## HfNi2B4 [Immm]
r2SCAN results
real part of the dielectric function at 633 nm: 0.03
imaginary dielectric function ε2(633 nm): 21

## NaCuGa2Se4 [I-4]
r2SCAN results
Cu 3d orbital occupancy per atom: 9.8
Cu 3d-band center vs. VBM (occupied states): -1.24 eV
Ga 4s orbital occupancy per atom: 1.0
Ga 4s-band center vs. VBM (occupied states): -7.48 eV
Ga 4p orbital occupancy per atom: 1.7
Se 4p orbital occupancy per atom: 4.7